Compound  Case  Theory  Remark  ¹⁷O quadrupole coupling C_Q (eQV_zz/h) [MHz]
melt-quenched amorphous InGaZnO4 (quench rate 3 K/ps)  O atom (bonded to 1 In, 1 Ga and 2 Zn; to 1 Ga and 2 Zn without the defect; 3.91 Å from the defect) at interstitial H (charge -1; as H on metal; nearest metals Zn at 1.7 Å, Ga at 1.8 Å, Ga at 3.0 Å, Zn at 3.3 Å and Ga at 3.3 Å)  HSE06 on r2SCAN geometries  such values missed their lab check; a learned potential made the glass; usually not the lowest form at this charge; includes a lasting rearrangement of the glass  3.02